Task: estimate the ωB97M-V//ωB97X-D3(BJ) result for the gas-phase protolysis SiF4 + PH3 → PH2SiF3 + HF.
Answer: Eckart tunneling factor at the highest transition state (100 °C) 3, Eckart tunneling factor at the highest transition state (200 °C) 1.9, Eckart tunneling factor at the highest transition state (300 °C) 1.5 and Eckart tunneling factor at the highest transition state (400 °C) 1.3

Q: What does ωB97M-V//ωB97X-D3(BJ) give for the gas-phase protolysis HfCl4 + CH3SH → Hf(CH3S)Cl3 + HCl?
A: The Eckart tunneling factor at the highest transition state (100 °C) is 1, the Eckart tunneling factor at the highest transition state (200 °C) is 1, the Eckart tunneling factor at the highest transition state (300 °C) is 1 and the Eckart tunneling factor at the highest transition state (400 °C) is 1.

Task: estimate the ωB97M-V//ωB97X-D3(BJ) result for the gas-phase reaction GeH3F + HF → GeH2F2 + H2.
Answer: Eckart tunneling factor at the highest transition state (100 °C) 2.4, Eckart tunneling factor at the highest transition state (200 °C) 1.7, Eckart tunneling factor at the highest transition state (300 °C) 1.4 and Eckart tunneling factor at the highest transition state (400 °C) 1.3

Task: estimate the ωB97M-V//ωB97X-D3(BJ) result for the gas-phase abstraction B(CH3)3 + CF3 → B(CH2)(CH3)2 + CHF3.
Answer: Eckart tunneling factor at the highest transition state (100 °C) 4.6, Eckart tunneling factor at the highest transition state (200 °C) 2.6, Eckart tunneling factor at the highest transition state (300 °C) 1.9 and Eckart tunneling factor at the highest transition state (400 °C) 1.6

Q: What does ωB97M-V//ωB97X-D3(BJ) give for the gas-phase protolysis Hf(CH3O)4 + CH3CH2OH → Hf(CH3CH2O)(CH3O)3 + CH3OH?
A: The Eckart tunneling factor at the highest transition state (100 °C) is 1, the Eckart tunneling factor at the highest transition state (200 °C) is 1, the Eckart tunneling factor at the highest transition state (300 °C) is 1 and the Eckart tunneling factor at the highest transition state (400 °C) is 1.

Q: What does ωB97M-V//ωB97X-D3(BJ) give for the gas-phase protolysis Ru(CH3)Cp(CO)2 + HI → Ru(CH3)I(CO)2 + CpH?
A: The Eckart tunneling factor at the highest transition state (100 °C) is 1.1, the Eckart tunneling factor at the highest transition state (200 °C) is 1.1, the Eckart tunneling factor at the highest transition state (300 °C) is 1 and the Eckart tunneling factor at the highest transition state (400 °C) is 1.

Task: estimate the ωB97M-V//ωB97X-D3(BJ) result for the gas-phase protolysis TaH3Cp2 + CH3SH → TaH2(CH3S)Cp2 + H2.
Answer: Eckart tunneling factor at the highest transition state (100 °C) 1.1, Eckart tunneling factor at the highest transition state (200 °C) 1, Eckart tunneling factor at the highest transition state (300 °C) 1 and Eckart tunneling factor at the highest transition state (400 °C) 1

Q: What does ωB97M-V//ωB97X-D3(BJ) give for the gas-phase protolysis Ga(CH3)F2 + HF → GaF3 + CH4?
A: The Eckart tunneling factor at the highest transition state (100 °C) is 2.6, the Eckart tunneling factor at the highest transition state (200 °C) is 1.8, the Eckart tunneling factor at the highest transition state (300 °C) is 1.5 and the Eckart tunneling factor at the highest transition state (400 °C) is 1.3.

Q: What does ωB97M-V//ωB97X-D3(BJ) give for the gas-phase ligand exchange Pt(CH3)2(cod) + SiH3N(CH3)2 → Pt(N(CH3)2)(CH3)(cod) + SiH3CH3 (cod: 1,5-cyclooctadiene)?
A: The Eckart tunneling factor at the highest transition state (100 °C) is 1, the Eckart tunneling factor at the highest transition state (200 °C) is 1, the Eckart tunneling factor at the highest transition state (300 °C) is 1 and the Eckart tunneling factor at the highest transition state (400 °C) is 1.

Task: estimate the ωB97M-V//ωB97X-D3(BJ) result for the gas-phase ligand exchange TiHI3 + SiH4 → TiH2I2 + SiH3I.
Answer: Eckart tunneling factor at the highest transition state (100 °C) 1, Eckart tunneling factor at the highest transition state (200 °C) 1, Eckart tunneling factor at the highest transition state (300 °C) 1 and Eckart tunneling factor at the highest transition state (400 °C) 1

Q: What does ωB97M-V//ωB97X-D3(BJ) give for the exchange reaction TaBr5(g) + SiH2I2(g) → TaBr4I(g) + SiH2BrI(g)?
A: The Eckart tunneling factor at the highest transition state (100 °C) is 1, the Eckart tunneling factor at the highest transition state (200 °C) is 1, the Eckart tunneling factor at the highest transition state (300 °C) is 1 and the Eckart tunneling factor at the highest transition state (400 °C) is 1.

Task: estimate the ωB97M-V//ωB97X-D3(BJ) result for the abstraction reaction Zn(C2H5)2 + NH2 → Zn(C2H4)(C2H5) + NH3 in the gas phase.
Answer: Eckart tunneling factor at the highest transition state (100 °C) 1, Eckart tunneling factor at the highest transition state (200 °C) 1, Eckart tunneling factor at the highest transition state (300 °C) 1 and Eckart tunneling factor at the highest transition state (400 °C) 1

Q: What does ωB97M-V//ωB97X-D3(BJ) give for the gas-phase reaction Ga(C2H5)2I + HI → Ga(C2H5)I2 + C2H6?
A: The Eckart tunneling factor at the highest transition state (100 °C) is 1.7, the Eckart tunneling factor at the highest transition state (200 °C) is 1.4, the Eckart tunneling factor at the highest transition state (300 °C) is 1.3 and the Eckart tunneling factor at the highest transition state (400 °C) is 1.2.

Task: estimate the ωB97M-V//ωB97X-D3(BJ) result for the gas-phase N2H4 oxidative addition to Rh(Me-amd)(CO)2 (product Rh(Me-amd)(NH2)2(CO)2) (Me-amd: N,N'-dimethylacetamidinate) (remark: spin-contaminated).
Answer: Eckart tunneling factor at the highest transition state (100 °C) 1.4, Eckart tunneling factor at the highest transition state (200 °C) 1.2, Eckart tunneling factor at the highest transition state (300 °C) 1.1 and Eckart tunneling factor at the highest transition state (400 °C) 1.1

Task: estimate the ωB97M-V//ωB97X-D3(BJ) result for the gas-phase reaction Mo(NH2)2Cl3 + NH3 → Mo(NH2)3Cl2 + HCl.
Answer: Eckart tunneling factor at the highest transition state (100 °C) 1, Eckart tunneling factor at the highest transition state (200 °C) 1, Eckart tunneling factor at the highest transition state (300 °C) 1 and Eckart tunneling factor at the highest transition state (400 °C) 1

Task: estimate the ωB97M-V//ωB97X-D3(BJ) result for the abstraction reaction ZrF4 + GeH3 → ZrF3 + GeH3F in the gas phase.
Answer: Eckart tunneling factor at the highest transition state (100 °C) 1, Eckart tunneling factor at the highest transition state (200 °C) 1, Eckart tunneling factor at the highest transition state (300 °C) 1 and Eckart tunneling factor at the highest transition state (400 °C) 1

Q: What does ωB97M-V//ωB97X-D3(BJ) give for the oxidative addition reaction RhCl3 + PH3 → RhH(PH2)Cl3 in the gas phase (remark: spin-contaminated)?
A: The Eckart tunneling factor at the highest transition state (100 °C) is 1, the Eckart tunneling factor at the highest transition state (200 °C) is 1, the Eckart tunneling factor at the highest transition state (300 °C) is 1 and the Eckart tunneling factor at the highest transition state (400 °C) is 1.

Q: What does ωB97M-V//ωB97X-D3(BJ) give for the exchange reaction TaH3I2(g) + SiH4(g) → TaH4I(g) + SiH3I(g)?
A: The Eckart tunneling factor at the highest transition state (100 °C) is 1, the Eckart tunneling factor at the highest transition state (200 °C) is 1, the Eckart tunneling factor at the highest transition state (300 °C) is 1 and the Eckart tunneling factor at the highest transition state (400 °C) is 1.

Q: What does ωB97M-V//ωB97X-D3(BJ) give for the gas-phase protolysis IrHF5 + H2 → IrH2F4 + HF?
A: The Eckart tunneling factor at the highest transition state (100 °C, doublet path) is 22, the Eckart tunneling factor at the highest transition state (200 °C, doublet path) is 4.4, the Eckart tunneling factor at the highest transition state (300 °C, doublet path) is 2.5 and the Eckart tunneling factor at the highest transition state (400 °C, doublet path) is 1.9.

Task: estimate the ωB97M-V//ωB97X-D3(BJ) result for the gas-phase protolysis Ru(acac)2(CO)2 + N2H4 → Ru(NH2NH)(acac)(CO)2 + Hacac (Hacac: acetylacetone (enol), acac: acetylacetonate).
Answer: Eckart tunneling factor at the highest transition state (100 °C) 1, Eckart tunneling factor at the highest transition state (200 °C) 1, Eckart tunneling factor at the highest transition state (300 °C) 1 and Eckart tunneling factor at the highest transition state (400 °C) 1

Q: What does ωB97M-V//ωB97X-D3(BJ) give for the gas-phase reaction SiF4 + H2O2 → SiF3OOH + HF?
A: The Eckart tunneling factor at the highest transition state (100 °C) is 1.5, the Eckart tunneling factor at the highest transition state (200 °C) is 1.3, the Eckart tunneling factor at the highest transition state (300 °C) is 1.2 and the Eckart tunneling factor at the highest transition state (400 °C) is 1.1.

Q: What does ωB97M-V//ωB97X-D3(BJ) (ωB97X-V for some structures) give for the gas-phase abstraction Ni(N,N,N',N'-tetramethylethylenediamine)Cl2 + NH2 → Ni(CH3N(CH2)CH2CH2N(CH3)CH3)Cl2 + NH3 (tmeda: tetramethylethylenediamine) (remark: spin-contaminated)?
A: The Eckart tunneling factor at the highest transition state (100 °C) is 2.8, the Eckart tunneling factor at the highest transition state (200 °C) is 1.8, the Eckart tunneling factor at the highest transition state (300 °C) is 1.5 and the Eckart tunneling factor at the highest transition state (400 °C) is 1.3.

Task: estimate the ωB97M-V//ωB97X-D3(BJ) (ωB97X-V for some structures) result for the gas-phase silylation Ni(dmap)2 + SiH2Cl2 → Ni(SiHCl2)(dmap) + Hdmap (Hdmap: 1-dimethylamino-2-propanol, dmap: 1-dimethylamino-2-propoxide).
Answer: Eckart tunneling factor at the highest transition state (100 °C, triplet path) 1, Eckart tunneling factor at the highest transition state (200 °C, triplet path) 1, Eckart tunneling factor at the highest transition state (300 °C, triplet path) 1 and Eckart tunneling factor at the highest transition state (400 °C, triplet path) 1

Task: estimate the ωB97M-V//ωB97X-D3(BJ) result for the gas-phase protolysis ScCp2Cl + HCOOH → Sc(HCOO)CpCl + CpH.
Answer: Eckart tunneling factor at the highest transition state (100 °C) 1, Eckart tunneling factor at the highest transition state (200 °C) 1, Eckart tunneling factor at the highest transition state (300 °C) 1 and Eckart tunneling factor at the highest transition state (400 °C) 1